Simulation summary

r2SCAN+rVV10 gives polar orthorhombic ZrO2 (space group 29) with a cation-site Ge fraction of 6.25% ((001) film under +2% biaxial strain, one quasirandom Zr30Ge2O64 supercell, lowest of the unconstrained polarization-reversal paths found, 32 f.u. reversed) a transition-state volume per cation of 34.86 Å3 and a theoretical band gap Eg (at the transition state) of 4.4 eV. r2SCAN+rVV10 predicts that w-ZnO:Cd with Cd at 16.7% of cation sites (0 GPa, one Zn40Cd8O48 quasirandom supercell, spatially uniform +P to −P switching through P6_3/mmc) has a transition-state volume per cation of 23.67 Å3, a c/a at the transition state of 1.301 and a theoretical band gap Eg (at the transition state) of 1.1 eV. r2SCAN+rVV10 predicts that antipolar orthorhombic (Pbca) Hf0.5Zr0.5O2 with Ga on 6.25% of the cation sites and F on 3.12% of the anion sites (stress-free, one quasi-random Hf15Zr15Ga2O62F2 cell) has a cell volume per cation of 33.06 Å3. r2SCAN+rVV10 predicts that zinc blende GaN with Mg on 33.3% of the cation sites and Nb on 16.7% of the cation sites (stress-free, one quasi-random Ga24Mg16Nb8N48 cell) has a cell volume per cation of 24.63 Å3. r2SCAN+rVV10 predicts that polar Pca2₁ Hf0.5Zr0.5O2 with cation-site fractions of 12.5% Y and 12.5% Nb (stress-free, Hf12Zr12Y4Nb4O64 SQS supercell, one configuration) has a cell volume per cation of 33.87 Å3 and an average anion off-centering along the polar direction, relative to the fluorite sites of 0.284 Å. r2SCAN+rVV10 predicts that polar orthorhombic (Pca21) Hf0.5Zr0.5O2 with Ce on 6.25% of the cation sites ((111) film at -3% biaxial strain, one quasi-random Hf15Zr15Ce2O64 cell, uniform polarization reversal through the tetragonal structure) has a transition-state volume per cation of 33.51 Å3 and a theoretical band gap Eg (at the transition state) of 2.6 eV. r2SCAN+rVV10 gives wurtzite AlN with Zn on 8.33% of the cation sites and Si on 8.33% of the cation sites ((0001) film at +1% biaxial strain, one quasi-random Al40Zn4Si4N48 cell, lowest unconstrained path found for polarization reversal in 48 formula units) a transition-state volume per cation of 21.38 Å3, a c/a at the transition state of 1.608 and a theoretical band gap Eg (at the transition state) of 3.5 eV. r2SCAN+rVV10 gives wurtzite GaN with Zn on 4.17% of the cation sites and Hf on 4.17% of the cation sites (stress-free, one quasi-random Ga44Zn2Hf2N48 cell) a cell volume per cation of 22.95 Å3, a unit-cell c/a ratio of 1.623 and a mean wurtzite internal parameter u of 0.3775.